Computed values

formula  symmetry  measured  method  result
Al4N3P  I-42m, tetragonal  -  GGA-PBEsol  stiffness matrix element C13 127.3 GPa; stiffness matrix element C33 186.5 GPa; stiffness matrix element C44 128.2 GPa; Poisson's ratio νH in the Hill approximation 0.268; hardness (Vickers, empirical estimate) 13.02 GPa; longitudinal wave speed cL in a polycrystal 9.502 km s⁻¹
Ba-Li-Cu compound BaLiCu2  R3m, rhombohedral  -  HSE  stiffness matrix element C13 12.57 GPa; stiffness matrix element C33 39.92 GPa; stiffness matrix element C44 7.08 GPa; Poisson's ratio νH in the Hill approximation 0.323; longitudinal wave speed cL in a polycrystal 3.019 km s⁻¹; vt (polycrystal) 1.544 km s⁻¹
ScNa2O6I  R-3, rhombohedral  -  GGA-PBEsol  stiffness matrix element C13 75.02 GPa; stiffness matrix element C33 208.3 GPa; stiffness matrix element C44 52.30 GPa; Poisson's ratio νH in the Hill approximation 0.280; longitudinal wave speed cL in a polycrystal 6.916 km s⁻¹; vt (polycrystal) 3.825 km s⁻¹
LiNbO3-type TiMgO3  -  TiMgO3 (ilmenite structure, R-3): longitudinal speed of sound 8.38 km/s (polycrystal), transverse speed of sound 4.49 km/s (polycrystal)  GGA-PBEsol  stiffness matrix element C13 97.77 GPa; stiffness matrix element C33 265.2 GPa; stiffness matrix element C44 73.33 GPa; Poisson's ratio νH in the Hill approximation 0.289; longitudinal wave speed cL in a polycrystal 8.487 km s⁻¹; vt (polycrystal) 4.626 km s⁻¹
CaHgBr2  R-3m  -  DFT-LDA  stiffness matrix element C13 10.97 GPa; stiffness matrix element C33 23.14 GPa; stiffness matrix element C44 6.57 GPa; Poisson's ratio νH in the Hill approximation 0.292; longitudinal wave speed cL in a polycrystal 2.264 km s⁻¹; vt (polycrystal) 1.227 km s⁻¹
calcium tin nitride (CaSn2N2)  R-3m, rhombohedral  -  vdW-DF2  stiffness matrix element C13 9.18 GPa; stiffness matrix element C33 23.54 GPa; stiffness matrix element C44 1.52 GPa; Poisson's ratio νH in the Hill approximation 0.317
BeCd4Se5  I-4  -  GGA-PBEsol  stiffness matrix element C13 48.41 GPa; stiffness matrix element C33 74.36 GPa; stiffness matrix element C44 27.74 GPa; Poisson's ratio νH in the Hill approximation 0.341; longitudinal wave speed cL in a polycrystal 3.852 km s⁻¹; vt (polycrystal) 1.890 km s⁻¹
LuMgNS  P4/mmm, tetragonal  -  GGA-PBEsol  stiffness matrix element C13 41.83 GPa; stiffness matrix element C33 207.5 GPa; stiffness matrix element C44 69.18 GPa; Poisson's ratio νH in the Hill approximation 0.201; longitudinal wave speed cL in a polycrystal 5.971 km s⁻¹; vt (polycrystal) 3.652 km s⁻¹